Computed values

The etch step (*Ge)(*GeH)2Ge(NH2) + HCl(g) → (*Ge)(*GeH)GeCl(NH2) + *GeH2 (HCl breaking the Ge-Ge chain bond) on H/Ge(110) at a coverage of one H on every top-layer Ge atom (1.36 nm² cell) was studied in r²SCAN+rVV10, where its dipole change Δμ per cell along the outward surface normal (TS minus starting surface) equals -0.65 e Å, its Hirshfeld charge on the reacting Cl atom at the transition state equals -0.39 e, its Hirshfeld charge on the reacting H atom at the transition state equals -0.06 e and its change in outward dipole moment per cell from the initial surface to the adsorbed products equals -0.02 e Å.
Within r²SCAN+rVV10, the etch step (*Ge)2(*GeCl)SiCl + H(g) → (*Ge)2SiHCl + *GeCl• (H• breaking the Si-Ge dimer bond, from the Si side) on Cl-terminated Si<sub>0.5</sub>Ge<sub>0.5</sub>(100)-(2×1) with one Cl per dimer atom (at a site with one Si that starts bonded to Cl at 2.04, Ge at 2.38, Ge at 2.39 and Ge at 2.46 Å, whose 2.46 Å bond breaks, 1.22 nm² cell) (remark: one random arrangement of the alloy) is found to have a change in outward dipole moment per cell from the initial surface to the adsorbed products of 0.04 e Å.
Within r²SCAN+rVV10, the etch step *Al + *OH + HI(g) → *Al-I + H2O(g) (HI turning OH into H2O) on α-Al<sub>2</sub>O<sub>3</sub>(0001) hydroxylated to 5.1 terminal OH and 5.1 bridging OH per nm² (1.37 nm² cell) (remark: the saddle covers only a later part of the step; the saddle may be that of another motion) is found to have a dipole change Δμ per cell along the outward surface normal (TS minus starting surface) of -0.10 e Å.
Within r²SCAN+rVV10, the reaction Ge-O-H* + SiH3(NiPr2) → Ge-O-SiH3* + HNiPr2 (next cycle's ligand exchange; following O-H* + GeCl4 → O-GeCl3* + HCl and then O-GeCl3* + H2O → O-GeCl2(OH)* + HCl and then O-GeCl2(OH)* + H2O → O-GeCl(OH)2* + HCl and then O-GeCl(OH)2* + H2O → O-Ge(OH)3* + HCl; the grafted Ge is bonded to one O of the surface) on α-cristobalite SiO<sub>2</sub>(101) surface with 4.9 single silanol groups/nm² (1.63 nm² cell) (remark: the saddle covers only a later part of the step) is found to have an outward dipole change Δμ per cell (TS − initial surface) of 0.29 e Å.